Task: estimate the PBEsol+D3 result for Al2Te2S3 (space group C2/m) (remark: doubtful: it relaxed to a cell whose proportions differ from the given one's by over 8%).
Answer: volume 24.3 Å³/atom